Formula; Symmetry; System; Method; Remark; Result
trigonal CGeNbSn; P3m1, no. 156; -; MACE-MPA-0 (machine-learned potential); without LO-TO splitting; highest zone-center phonon frequency 603 cm-1
tetragonal IMgS2Sc; I-4m2, no. 119; -; PET-MAD-S 1.6+D3(BJ) (machine-learned potential); without LO-TO splitting; highest zone-center phonon frequency 369 cm-1
orthorhombic ordered Cd0.5Zn0.5O; Pmc21, no. 26; under biaxial strain of +1.5% in the (010) plane; PET-OMat-S (machine-learned potential); -; lowest optical phonon at the zone centre (negative if imaginary) 57.15 cm⁻¹
tetragonal Ga2GeSe2Te2; I-4m2, no. 119; -; r²SCAN; -; density of states within about 0.2 eV of the Fermi level 0.372 states/eV per atom